Computed values

Formula & Case & Theory & Remark & Fermi-referenced Mo 3d5/2 XPS binding energy calibrated to a single measured peak [eV] & XPS chemical shift of Mo 3d5/2 from the substrate component [eV] & Initial-state contribution to the substrate-referenced molybdenum 3d5/2 binding-energy shift [eV] & Final-state relaxation term in BE(Mo 3d5/2) − BE(substrate Mo 3d5/2) [eV] \\
\hline
pristine molybdenum (110) substrate & surface Mo atom (bonded to H and 10 Mo, and to Si of the adsorbate; level with the adsorbate-free surface's top heavy atom; one of 3 alike) beside the adsorbed product of the step SiH4 → SiH3* + H*, adsorbate coverage of 0.89 per nm² & r2SCAN ΔSCF on r2SCAN+rVV10 geometries & its lab check passed, but had no case like this; the product may have lower forms & 227.66 & -0.24 & -0.20 & -0.04 \\